Relaxed structures from a DFT study of Be on Si's site at the C core of the 90° Shockley partial in SiC (F-43m)

They can include metastable forms and reference structures, such as a clean host or a free molecule. Learned potentials proposed many of the starting structures, and made any amorphous part.

The defect in the dipole's cell (BeC288Si287), relaxed in r2SCAN:
576
Lattice="15.0888 -15.1411 0.0158 16.9147 15.1411 -0.0209 0 0 12.3218" pbc="T T T"
C 15.711 -12.925 0.013
Si 17.459 -12.287 0.014
C 12.055 -10.412 0.013
C 17.395 -10.399 0.009
Si 13.839 -9.778 0.013
C 8.444 -7.884 0.018
C 13.823 -7.882 0.008
Si 15.607 -7.255 0.007
Si 10.242 -7.241 0.006
C 15.643 -5.363 0.006
C 20.916 -5.39 0.004
Si 22.685 -4.81 0.02
Si 6.601 -4.696 0.013
Si 17.429 -4.736 0.002
C 22.72 -2.923 0.018
C 27.819 -2.88 0.018
C 6.525 -2.805 0.008
C 12.194 -2.823 0.001
Si 2.874 -2.195 0.015
Si 14.032 -2.196 0.002
C 2.619 -0.309 0.034
C 14.294 -0.312 0.003
Si 0.813 0.323 0.012
Si 6.052 0.36 0.019
C 16.278 2.213 -0.004
C 27.267 2.171 0.006
Si 29.057 2.835 0.004
Si 12.824 2.901 -0.001
C 18.154 4.734 -0.001
C 23.553 4.672 0.026
C 12.867 4.768 0.005
Si 25.357 5.326 0.01
Si 14.629 5.382 0.002
Si 19.951 5.354 0.003
C 9.338 7.241 -0.003
C 14.634 7.261 0.007
C 19.967 7.252 0.003
Si 11.101 7.852 0.02
Si 16.4 7.892 0.001
Si 21.757 7.886 0.007
C 16.36 9.778 0
C 21.731 9.787 -0.002
Si 12.813 10.366 0.016
Si 18.126 10.411 -0.004
C 18.029 12.299 -0.01
Si 14.462 12.925 0
Si 10.914 0.502 0.138
Si 23.547 2.746 0.055
C 11.071 9.72 0.05
Si 24.47 -2.395 0.16
C 25.042 -0.541 0.473
C 26.392 -0.639 0.943
Si 8.814 0.505 1.167
C 9.41 -2.732 1.45
C 20.03 -10.37 1.532
Si 16.506 -9.773 1.55
C 11.13 -7.887 1.549
C 16.49 -7.885 1.547
C 21.772 -7.887 1.538
Si 18.259 -7.254 1.545
C 12.965 -5.352 1.548
C 18.288 -5.371 1.543
C 7.55 -5.299 1.549
Si 20.06 -4.761 1.546
Si 9.367 -4.661 1.51
Si 14.77 -4.729 1.547
C 20.141 -2.875 1.538
C 14.878 -2.836 1.547
Si 11.337 -2.151 1.527
Si 16.693 -2.204 1.538
C 22.184 -0.399 1.478
C 16.937 -0.317 1.524
Si 18.761 0.311 1.494
C 3.262 2.227 1.536
C 13.648 2.222 1.54
C 18.961 2.198 1.525
C 8.45 2.319 1.467
Si 20.796 2.801 1.528
Si 4.982 2.901 1.518
Si 10.2 2.947 1.525
Si 15.425 2.853 1.539
C 15.495 4.74 1.541
C 20.848 4.705 1.54
C 26.246 4.656 1.54
C 10.22 4.796 1.538
Si 6.695 5.397 1.508
Si 11.989 5.383 1.544
Si 17.275 5.37 1.54
C 22.669 7.247 1.548
C 17.29 7.261 1.541
Si 13.745 7.88 1.547
Si 19.071 7.892 1.541
C 19.04 9.787 1.538
Si 15.46 10.406 1.54
Si 20.821 10.43 1.537
C 15.365 12.288 1.53
Si 17.107 12.937 1.528
C 16.892 14.825 1.517
C 13.056 -12.931 1.553
Si 14.814 -12.297 1.556
C 14.74 -10.405 1.552
Si 11.134 -9.807 1.56
Si 12.93 -7.254 1.55
Si 23.541 -7.302 1.551
Si 7.547 -7.233 1.56
C 23.531 -5.455 1.559
Si 25.277 -4.851 1.632
C 3.825 -2.814 1.558
Si 21.911 -2.29 1.558
Si 26.923 -2.344 1.605
Si 5.61 -2.145 1.57
C 5.339 -0.258 1.615
C 11.757 -0.298 1.589
Si 3.482 0.342 1.567
Si 13.5 0.33 1.558
Si 30.163 0.314 1.555
C 24.393 2.064 1.636
Si 26.307 2.703 1.59
Si 22.657 5.322 1.564
C 11.987 7.247 1.556
C 13.708 9.76 1.55
C 25.226 -3.007 1.72
Si 23.909 0.213 1.901
C 9.093 -0.277 2.894
Si 8.601 -2.104 3.022
C 19.55 -0.338 3.049
Si 21.342 0.263 3.017
Si 7.579 2.946 3.016
C 7.58 4.8 3.043
C 15.717 -12.927 3.094
Si 17.464 -12.289 3.096
C 12.06 -10.416 3.094
C 17.396 -10.404 3.089
Si 13.836 -9.782 3.091
Si 19.149 -9.764 3.082
C 8.443 -7.886 3.096
C 13.826 -7.884 3.088
C 19.13 -7.89 3.083
Si 15.607 -7.256 3.087
Si 20.892 -7.279 3.081
Si 10.237 -7.232 3.086
C 15.644 -5.365 3.085
C 20.898 -5.421 3.085
C 10.256 -5.302 3.072
Si 22.663 -4.854 3.095
Si 12.08 -4.703 3.088
Si 17.428 -4.736 3.083
Si 6.652 -4.638 3.095
C 22.666 -3.027 3.092
C 27.849 -2.886 3.109
C 12.164 -2.804 3.096
C 17.532 -2.848 3.079
C 6.646 -2.67 3.094
Si 2.866 -2.198 3.092
Si 14.022 -2.19 3.09
Si 19.32 -2.227 3.076
C 2.628 -0.308 3.09
C 14.296 -0.306 3.11
C 29.349 -0.337 3.058
Si 0.824 0.32 3.076
Si 10.865 0.347 3.091
Si 16.103 0.325 3.083
C 21.66 2.148 3.089
C 11.016 2.238 3.06
C 16.285 2.214 3.076
C 27.262 2.167 3.082
C 5.824 2.35 3.07
Si 18.086 2.842 3.07
Si 29.021 2.81 3.066
Si 12.79 2.857 3.075
C 12.846 4.738 3.083
C 18.159 4.736 3.076
C 23.552 4.666 3.119
Si 25.36 5.323 3.087
Si 9.343 5.398 3.074
Si 14.618 5.367 3.081
Si 19.957 5.357 3.079
C 14.627 7.25 3.085
C 9.338 7.252 3.083
C 19.977 7.263 3.079
Si 11.107 7.849 3.103
Si 16.395 7.887 3.081
Si 21.773 7.903 3.084
C 11.089 9.703 3.131
C 16.358 9.773 3.078
C 21.763 9.827 3.077
Si 12.826 10.369 3.098
Si 18.123 10.409 3.076
C 18.025 12.296 3.068
Si 14.474 12.951 3.072
Si 6.015 0.499 3.217
Si 23.542 2.738 3.182
Si 24.345 -2.359 3.282
Be 27.7 0.415 3.334
C 23.851 -0.52 3.736
Si 8.107 0.51 4.252
C 22.306 -0.508 4.399
C 26.757 -0.37 4.539
C 13.049 -12.937 4.632
Si 14.81 -12.301 4.634
C 14.739 -10.408 4.632
C 20.031 -10.365 4.632
Si 11.152 -9.781 4.63
Si 16.505 -9.775 4.63
C 11.141 -7.871 4.625
C 16.489 -7.887 4.627
C 21.778 -7.881 4.621
Si 18.257 -7.257 4.624
Si 23.547 -7.284 4.638
Si 7.545 -7.233 4.636
Si 12.935 -7.248 4.626
C 12.971 -5.35 4.623
C 18.285 -5.377 4.624
C 23.545 -5.429 4.645
C 7.549 -5.302 4.634
Si 20.056 -4.77 4.623
Si 9.364 -4.663 4.624
Si 14.773 -4.729 4.624
C 20.13 -2.895 4.62
C 3.808 -2.833 4.627
C 14.883 -2.839 4.623
C 9.402 -2.734 4.62
Si 21.9 -2.333 4.613
Si 16.695 -2.204 4.62
Si 26.965 -2.223 4.632
Si 5.575 -2.146 4.631
C 16.939 -0.318 4.617
Si 13.436 0.342 4.646
Si 18.741 0.315 4.598
Si 30.185 0.304 4.581
C 3.256 2.228 4.626
C 13.636 2.224 4.62
C 18.949 2.204 4.612
C 8.44 2.32 4.551
Si 15.422 2.849 4.615
Si 20.776 2.817 4.615
Si 26.358 2.803 4.617
Si 4.979 2.908 4.622
Si 10.195 2.901 4.598
C 15.492 4.738 4.62
C 20.841 4.717 4.622
C 26.28 4.717 4.627
C 10.216 4.768 4.609
Si 22.651 5.333 4.643
Si 6.699 5.398 4.594
Si 11.984 5.372 4.626
Si 17.274 5.367 4.618
C 11.986 7.238 4.638
C 17.288 7.257 4.62
C 22.666 7.254 4.627
Si 13.746 7.873 4.627
Si 19.069 7.887 4.62
C 13.715 9.747 4.629
C 19.036 9.78 4.615
Si 15.463 10.401 4.62
Si 20.815 10.421 4.615
C 15.373 12.282 4.611
Si 17.113 12.933 4.61
C 16.919 14.824 4.605
Si 25.303 -4.82 4.687
C 25.285 -2.968 4.74
Si 11.294 -2.153 4.651
C 5.166 -0.284 4.684
C 11.576 -0.268 4.695
Si 3.421 0.333 4.651
C 24.565 2.137 4.73
Si 25.039 0.257 4.932
C 7.827 -0.284 5.962
Si 21.509 0.261 6.039
Si 8.319 -2.138 6.095
C 19.63 -0.339 6.096
C 29.373 -0.338 6.138
Si 16.092 0.325 6.15
Si 27.57 0.257 6.067
C 21.691 2.157 6.13
C 5.875 2.255 6.147
Si 7.589 2.933 6.103
C 7.58 4.789 6.128
Si 9.345 5.386 6.148
Si 14.473 12.912 6.148
C 15.715 -12.926 6.178
Si 17.461 -12.285 6.176
C 12.056 -10.413 6.174
C 17.397 -10.397 6.171
Si 13.838 -9.779 6.172
Si 19.149 -9.744 6.164
C 8.442 -7.878 6.179
C 13.824 -7.882 6.169
C 19.137 -7.87 6.164
Si 15.607 -7.255 6.168
Si 20.906 -7.256 6.162
Si 10.242 -7.239 6.165
C 15.643 -5.363 6.166
C 20.926 -5.382 6.166
C 10.272 -5.326 6.152
Si 22.699 -4.788 6.182
Si 6.601 -4.695 6.173
Si 12.089 -4.714 6.163
Si 17.429 -4.735 6.164
C 22.753 -2.902 6.181
C 27.846 -2.913 6.167
C 6.525 -2.804 6.169
C 12.194 -2.822 6.162
C 17.534 -2.845 6.16
Si 2.877 -2.196 6.177
Si 14.031 -2.196 6.163
Si 19.331 -2.221 6.15
C 2.628 -0.309 6.203
C 14.294 -0.312 6.163
Si 0.826 0.322 6.176
Si 6.052 0.36 6.18
C 16.278 2.214 6.157
C 27.272 2.159 6.168
C 11.072 2.347 6.154
Si 18.079 2.844 6.152
Si 23.551 2.754 6.211
Si 29.048 2.827 6.155
Si 12.824 2.901 6.16
C 18.153 4.734 6.159
C 23.551 4.681 6.184
C 12.867 4.767 6.166
Si 25.355 5.334 6.162
Si 14.629 5.381 6.163
Si 19.951 5.354 6.162
C 9.34 7.241 6.158
C 14.635 7.259 6.167
C 19.966 7.252 6.162
Si 11.104 7.854 6.181
Si 16.4 7.89 6.162
Si 21.757 7.886 6.166
C 11.082 9.716 6.209
C 16.363 9.774 6.161
C 21.731 9.788 6.158
Si 12.827 10.364 6.167
Si 18.128 10.409 6.158
C 18.033 12.296 6.154
Si 24.525 -2.317 6.327
Si 10.915 0.502 6.299
C 25.057 -0.498 6.761
Si 8.815 0.505 7.328
C 26.586 -0.49 7.475
C 9.41 -2.731 7.611
C 22.162 -0.383 7.636
C 8.45 2.319 7.628
C 13.057 -12.933 7.713
Si 14.818 -12.295 7.715
C 14.74 -10.405 7.712
C 20.032 -10.368 7.693
Si 11.134 -9.802 7.712
Si 16.507 -9.772 7.71
C 11.131 -7.884 7.709
C 16.491 -7.884 7.707
C 21.776 -7.883 7.699
Si 12.93 -7.253 7.709
Si 18.26 -7.252 7.705
Si 23.546 -7.295 7.71
Si 7.545 -7.229 7.72
C 12.965 -5.351 7.709
C 18.29 -5.37 7.704
C 23.541 -5.447 7.718
C 7.55 -5.296 7.71
Si 20.064 -4.755 7.704
Si 9.367 -4.66 7.67
Si 14.77 -4.729 7.707
C 20.145 -2.87 7.697
C 3.826 -2.815 7.721
C 14.877 -2.835 7.708
Si 21.918 -2.273 7.705
Si 26.965 -2.323 7.71
Si 11.337 -2.15 7.688
Si 16.692 -2.203 7.698
Si 5.611 -2.145 7.733
C 16.935 -0.317 7.685
Si 3.486 0.342 7.732
Si 13.501 0.33 7.719
Si 18.758 0.312 7.654
Si 30.182 0.313 7.676
C 3.264 2.228 7.699
C 13.648 2.222 7.701
C 18.96 2.2 7.685
Si 26.275 2.733 7.702
Si 20.795 2.805 7.687
Si 4.984 2.902 7.68
Si 10.201 2.947 7.686
Si 15.425 2.853 7.7
C 15.495 4.741 7.703
C 20.847 4.709 7.7
C 26.244 4.671 7.699
C 10.22 4.796 7.699
Si 22.655 5.33 7.722
Si 6.697 5.4 7.669
Si 11.989 5.383 7.706
Si 17.275 5.37 7.701
C 11.988 7.246 7.718
C 17.29 7.26 7.704
C 22.668 7.252 7.709
Si 13.747 7.878 7.709
Si 19.071 7.891 7.702
C 13.712 9.754 7.712
C 19.04 9.786 7.701
Si 15.462 10.399 7.702
Si 20.821 10.429 7.699
C 15.371 12.282 7.693
Si 17.11 12.931 7.691
C 16.895 14.822 7.687
Si 25.29 -4.837 7.783
C 5.341 -0.258 7.779
C 11.758 -0.298 7.75
C 24.382 2.109 7.806
C 25.262 -2.995 7.872
Si 23.911 0.236 8.001
C 9.093 -0.277 9.055
Si 27.412 0.278 9.089
C 17.396 -10.403 9.25
Si 19.15 -9.763 9.243
C 13.824 -7.885 9.248
C 19.131 -7.889 9.244
Si 15.607 -7.256 9.247
Si 20.893 -7.277 9.24
Si 10.237 -7.23 9.246
C 15.644 -5.365 9.245
C 20.9 -5.419 9.244
C 10.257 -5.301 9.233
Si 22.665 -4.85 9.248
Si 12.08 -4.703 9.248
Si 17.428 -4.736 9.243
C 22.669 -3.024 9.242
C 17.531 -2.848 9.239
Si 19.319 -2.224 9.233
Si 8.601 -2.104 9.184
C 19.544 -0.336 9.212
C 29.283 -0.331 9.177
Si 0.824 0.323 9.239
Si 16.104 0.325 9.245
Si 21.336 0.268 9.168
C 11.016 2.238 9.221
C 16.286 2.214 9.238
C 27.247 2.173 9.22
C 5.825 2.351 9.232
Si 18.087 2.842 9.232
Si 29.038 2.824 9.222
Si 7.58 2.946 9.177
Si 12.79 2.857 9.237
C 12.846 4.738 9.245
C 18.16 4.735 9.238
C 7.581 4.801 9.204
Si 25.354 5.331 9.244
Si 9.343 5.398 9.234
Si 14.617 5.368 9.244
Si 19.958 5.358 9.241
C 9.338 7.252 9.243
C 14.626 7.251 9.249
C 19.977 7.263 9.242
Si 16.395 7.886 9.245
Si 21.773 7.904 9.246
C 16.356 9.774 9.244
C 21.763 9.827 9.239
Si 18.123 10.408 9.239
C 18.023 12.296 9.233
Si 14.464 12.922 9.221
C 15.717 -12.926 9.255
Si 17.466 -12.287 9.257
C 12.053 -10.418 9.251
Si 13.836 -9.781 9.25
C 8.442 -7.882 9.258
Si 6.653 -4.638 9.257
C 27.843 -2.898 9.264
C 12.164 -2.804 9.258
C 6.647 -2.67 9.255
Si 2.866 -2.199 9.255
Si 14.022 -2.19 9.251
C 2.625 -0.308 9.255
C 14.297 -0.306 9.272
Si 10.865 0.347 9.252
C 21.657 2.156 9.25
Si 23.529 2.766 9.327
C 23.546 4.685 9.283
Si 11.106 7.848 9.263
C 11.088 9.703 9.291
Si 12.824 10.364 9.255
Si 24.347 -2.347 9.409
Si 6.017 0.5 9.38
C 23.828 -0.518 9.848
Si 8.108 0.51 10.414
C 22.301 -0.509 10.552
C 26.726 -0.357 10.662
Si 30.153 0.314 10.741
C 8.44 2.32 10.712
C 13.039 -12.935 10.788
Si 14.812 -12.3 10.793
C 14.735 -10.409 10.792
C 20.03 -10.365 10.792
Si 11.153 -9.779 10.792
Si 16.504 -9.776 10.79
C 11.14 -7.872 10.786
C 16.487 -7.888 10.788
C 21.776 -7.882 10.782
Si 18.256 -7.258 10.784
Si 23.545 -7.288 10.797
Si 7.545 -7.234 10.8
Si 12.935 -7.248 10.787
C 12.971 -5.351 10.784
C 18.283 -5.378 10.784
C 23.539 -5.43 10.804
C 7.55 -5.302 10.796
Si 20.054 -4.772 10.78
Si 25.296 -4.829 10.842
Si 9.364 -4.663 10.786
Si 14.773 -4.729 10.785
C 20.127 -2.896 10.776
C 3.808 -2.833 10.788
C 14.884 -2.84 10.784
C 9.403 -2.734 10.782
Si 21.894 -2.336 10.759
Si 26.951 -2.257 10.78
Si 11.295 -2.153 10.813
Si 16.695 -2.204 10.78
Si 5.575 -2.146 10.792
C 5.166 -0.284 10.845
C 16.94 -0.318 10.781
Si 3.421 0.334 10.812
Si 13.436 0.341 10.808
Si 18.743 0.315 10.76
C 3.256 2.228 10.786
C 13.636 2.224 10.781
C 18.949 2.204 10.775
Si 15.422 2.849 10.777
Si 20.776 2.818 10.776
Si 26.342 2.819 10.79
Si 4.98 2.907 10.783
Si 10.195 2.902 10.759
C 15.492 4.738 10.782
C 20.841 4.717 10.786
C 26.28 4.715 10.782
C 10.216 4.768 10.77
Si 22.65 5.338 10.808
Si 6.698 5.397 10.755
Si 11.983 5.372 10.787
Si 17.275 5.367 10.779
C 11.984 7.24 10.801
C 17.288 7.257 10.782
C 22.666 7.256 10.792
Si 13.743 7.875 10.792
Si 19.07 7.886 10.782
C 13.707 9.757 10.797
C 19.036 9.779 10.778
Si 15.459 10.404 10.784
Si 20.815 10.42 10.777
C 15.358 12.294 10.775
Si 17.106 12.934 10.772
C 16.886 14.825 10.754
C 25.266 -2.966 10.894
C 11.576 -0.268 10.856
C 24.554 2.152 10.879
Si 24.969 0.287 11.017
C 7.827 -0.284 12.123
Si 21.517 0.255 12.197
Si 27.58 0.317 12.183
Si 19.146 -9.747 12.325
C 19.133 -7.873 12.325
Si 20.901 -7.263 12.322
C 10.272 -5.328 12.313
Si 12.089 -4.715 12.324
C 17.536 -2.845 12.321
Si 19.332 -2.224 12.31
Si 8.32 -2.138 12.256
C 19.639 -0.341 12.261
C 29.343 -0.328 12.306
Si 16.092 0.324 12.311
C 21.693 2.15 12.293
C 5.875 2.255 12.307
C 11.072 2.347 12.315
Si 18.079 2.844 12.314
Si 7.588 2.932 12.264
C 7.579 4.789 12.289
Si 9.344 5.385 12.309
